First-principles data

PBE+D3 predicts that the (100) surface of Mg2SnSiN4 (I-4) (9.4 Å film) (remark: doubtful: it includes the strain energy of another functional's geometry) has a surface formation energy of 3.07 J m-2.
SevenNet-l3i5 (machine-learned potential) predicts that the (11-20) surface of δ-WN (P-6m2) (14.3 Å film) has a surface formation energy of 1.62 J m-2.
DFT (PBE) gives the (010) surface of CuAl3 (C2/m) (8.4 Å film) (remark: doubtful: it includes the strain energy of another functional's geometry) a surface formation energy of 0.94 J m-2.
DFT-LDA predicts that a (110) slab of orthorhombic FeCoB (No. 69) (7.1 Å film) (remark: doubtful: it includes the strain energy of another functional's geometry) has a surface formation energy of 3.43 J m-2.